{"compound": "Ag₂In₂SeS₃(201̄) surface", "space_group": "#5", "method": "r²SCAN+rVV10", "surface energy [J/m²]": 0.53}